Computed values

PET-OMAD-S (machine-learned potential) predicts that monoclinic Ag<sub>2</sub>HfS<sub>2</sub>Se (No. 12) has a mean atomic volume of 22 Å^3/atom.
PBEsol predicts that the point defect Sr<sub>K</sub> in beta-KP<sub>2</sub>SbSe<sub>6</sub> (1-in-4 replacement) has a total spin magnetic moment of the cell of 1 μ_B and a largest local spin magnetic moment μ<sub>spin</sub> of 0.218 μ_B.
PET-OMat-S (machine-learned potential) predicts that RuPdGa2 (Fm-3m) has an E<sub>f</sub> of -0.4 eV per atom.
BEEF-vdW gives Ag substituting for Pt in PtCoO2 (R-3m) (25% Ag) an electronic density of states near the Fermi level (within about 0.4 eV) of 0.329 states/eV per atom.
PBEsol gives Nb4VRu (Cmmm) an E<sub>f</sub> of -0.1 eV per atom.
PET-MAD-S 1.6 (machine-learned potential) predicts that tetragonal Ta<sub>3</sub>Mo<sub>2</sub> (No. 139) has an E<sub>f</sub> of -0.2 eV per atom.
HSE12 gives the (010) face of orthorhombic HfPd<sub>6</sub>Zn<sub>5</sub> (No. 65) (slab thickness = 18.1 Å) (remark: doubtful: it includes the strain energy of another functional's geometry) an E<sub>surf</sub> of 1.4 J/m^2.
vdW-DF3-opt1 predicts that the (110) face of monoclinic Ti<sub>8</sub>C<sub>2</sub>N<sub>3</sub> (No. 12) (slab thickness = 15.3 Å) has an electronic density of states near the Fermi level (within about 0.2 eV) of 0.750 states/eV per atom.
OFR2 predicts that Au4Ag3In2 (C2/m) has an electronic density of states near the Fermi level (within about 0.4 eV) of 0.300 states/eV per atom.
mBEEF gives the (110) face of cubic VW<sub>3</sub> (No. 225) (slab thickness = 4.4 Å) (remark: doubtful) an electronic density of states near the Fermi level (within about 0.2 eV) of 1.162 states/eV per atom.
PBEsol predicts that orthorhombic aluminium monosulfide (AlS) (No. 58) has a G<sub>H</sub> of 15.83 GPa, an E<sub>VRH</sub> of 40.42 GPa, a ν (Hill average) of 0.276, an aggregate compressional wave velocity V<sub>P</sub> of 4.857 km s⁻¹, a transverse acoustic velocity v<sub>T</sub> in polycrystalline form of 2.700 km s⁻¹ and a Debye temperature Θ<sub>D</sub> from the average sound velocity of 316.8 K.
r2SCAN gives the point defect Hg<sub>Ga</sub> in tetragonal LaYGa<sub>2</sub> (No. 123) (1-in-16 replacement) a unit cell dimension a of 3.683 angstrom, a cell parameter along the c axis of 7.336 angstrom, an average of the 13 shortest interatomic distances from the doping site of 3.363 angstrom and a per-atom volume change ΔV/V<sub>0</sub> of 0.903 %.
HSE06 gives the (11-20) face of rhombohedral Pb<sub>2</sub>SeTe (No. 160) (slab thickness = 4.3 Å) a conduction band minimum below the vacuum level of 3.4 eV.
HSE12 gives orthorhombic Ti<sub>2</sub>Pt<sub>3</sub> (No. 63) a theoretical energy gap of 0.0 eV.
r2SCAN gives the point defect Bi<sub>Ta</sub> in cubic TiTaMoRu (No. 216) (1-in-8 replacement) a unit cell dimension a of 6.314 angstrom, an average of the 8 shortest interatomic distances from the doping site of 2.797 angstrom and a per-atom volume change ΔV/V<sub>0</sub> of 1.167 %.
WC gives the point defect Ru<sub>Co</sub> in rhombohedral BaLa<sub>2</sub>Co (No. 160) (1-in-7 replacement) (remark: doubtful: it includes the strain energy of another functional's geometry) a substitution energy E<sub>sub</sub> of -0.7 eV.
r2SCAN predicts that Ca2AgZn4Ge3 (P-4m2) has a unit cell dimension a of 4.184 angstrom and a cell parameter along the c axis of 10.87 angstrom.
LDA gives the point defect Ga<sub>In</sub> (q = 0) in orthorhombic In<sub>2</sub>GaBSb<sub>4</sub> (No. 25) (calculated in a cell of 32 atoms) an electronic density of states near the Fermi level (within about 0.4 eV) of 0.088 states/eV per atom.
r2SCAN+D3(BJ) gives monoclinic PdNb<sub>2</sub>S<sub>3</sub>Se<sub>3</sub> (No. 8) a unit cell dimension a of 12.23 angstrom, a length of lattice vector b of 3.314 angstrom, a cell parameter along the c axis of 10.22 angstrom, a mass density of 5.600 g/cm3, a ⟨d<sub>NN</sub>⟩ of 2.442 angstrom and an angle β between the conventional lattice vectors a and c of 116.5 °.
optB86b-vdW predicts that the point defect Pt<sub>Ir</sub> in NiAs-type IrSb (1-in-24 replacement) (remark: doubtful: it includes the strain energy of another functional's geometry) has a substitution energy E<sub>sub</sub> of -0.5 eV.
PBEsol predicts that tetragonal MgCdSe<sub>2</sub> (No. 122) has a K<sub>0</sub> of 49 GPa.
PBEsol gives CaCo2BP (I4mm) an electronic density of states near the Fermi level (within about 0.2 eV) of 0.384 states/eV per atom, a G<sub>H</sub> of 81.79 GPa, an E<sub>VRH</sub> of 192.0 GPa, a single-crystal elastic constant C11 of 280.8 GPa, a single-crystal elastic constant C12 of 84.94 GPa and a single-crystal elastic constant C13 of 54.54 GPa.
r2SCAN predicts that the point defect V<sub>As</sub> (q = 0) (site 7 of 8) in rhombohedral In<sub>7</sub>AlAs<sub>8</sub> (No. 160) (calculated in a cell of 48 atoms) has a largest local spin magnetic moment μ<sub>spin</sub> of 0.098 μ_B.
SevenNet-0 (machine-learned potential) predicts that tetragonal LaAgCuGe<sub>2</sub> (No. 119) has a G<sub>H</sub> of 25.16 GPa, an E<sub>VRH</sub> of 68.60 GPa, a single-crystal elastic constant C11 of 112.9 GPa, a single-crystal elastic constant C12 of 60.63 GPa, a single-crystal elastic constant C13 of 71.60 GPa and a single-crystal elastic constant C33 of 122.1 GPa.
HSE06 gives the (100) surface of Ca2Pd2Cu (Fdd2) (7.2 Å film) a theoretical energy gap of 0.0 eV.
r2SCAN gives the point defect V<sub>Ge</sub> (q = 0) in tetragonal Mg<sub>2</sub>FeRh<sub>4</sub>Ge (No. 123) (calculated in a cell of 32 atoms) an electronic density of states near the Fermi level (within about 0.4 eV) of 0.394 states/eV per atom, a degree of spin polarisation around E<sub>F</sub> of 0.42 %, a total spin magnetic moment of the cell of 18.26 μ_B and a largest local spin magnetic moment μ<sub>spin</sub> of 3.526 μ_B.
EV93 gives the point defect Y<sub>Ir</sub> (q = 0) in tetragonal Mg<sub>3</sub>Y<sub>4</sub>Ir (No. 123) (calculated in a cell of 32 atoms) an electronic density of states near the Fermi level (within about 0.4 eV) of 0.926 states/eV per atom.
vdW-DF2 gives a 2D sheet of rhombohedral Y<sub>2</sub>CI<sub>2</sub> (No. 166) (layer count 1) a reciprocal of the direction-averaged inverse hole effective mass of 0.351 m_0.
HSE12s predicts that the (010) surface of Ba2RuO2Se2 (C2/m) (4.0 Å film) has a conduction band minimum below the vacuum level of 3.0 eV.
PBEsol predicts that the point defect V<sub>O</sub> (q = 0) (next to 2 Ti) in trigonal Ba<sub>3</sub>Ti<sub>2</sub>PbO<sub>9</sub> (No. 164) (30-atom supercell, referenced to the pure elements) has a defect formation enthalpy ΔH<sub>f</sub> of 1.8 eV.
r2SCAN predicts that the (010) surface of BaSn5Te6 (C2/m) (20.4 Å film) has a ⟨d<sub>NN</sub>⟩ of 3.073 angstrom, a film thickness measured between the outermost atomic centers of 18.75 angstrom and a minimum atomic pair distance r<sub>min</sub> of 2.925 angstrom.
MACE-MPA-0 (machine-learned potential) predicts that the point defect Tl<sub>Co</sub> (q = 0) in hexagonal thallium cobalt trichloride (TlCoCl<sub>3</sub>) (No. 194) (30-atom supercell, referenced to the pure elements) has a defect formation enthalpy ΔH<sub>f</sub> of 0.0 eV.